Computed values

According to r2SCAN+rVV10, CsKAu3As2 (space group P-3m1) has a shear modulus G of 6.2 GPa and a Young modulus of 17 GPa.

According to r2SCAN+rVV10, orthorhombic CuSrO2 has a volume per atom of 14.1 A^3/atom.

According to r2SCAN, rhombohedral Li2NaN (space group #166) has a ΔHf of -0.17 eV/atom.

At the an optimally tuned hybrid (PBE-based, with a spin-orbit correction) level, monoclinic WO5Te (space group #5) shows a calculated difference between the minimum direct gap and the fundamental gap with the optimally tuned hybrid functional of 0.09 eV.

At the RPBE level, YPt4Cd (space group F-43m) (compare: elements) shows a volume calculated with the RPBE functional of 18.81 A^3/atom and a ΔEf (RPBE) of -0.804 eV/atom.

According to r2SCAN, orthorhombic RuSeS (space group #31) has a ΔHf of -0.57 eV/atom.

At the r2SCAN level, rhombohedral MnRb2S6 (space group #148) shows a ΔHf of -0.77 eV/atom.

At the r2SCAN level, Eu3B2N4 (space group Immm) shows a compression modulus of 70 GPa.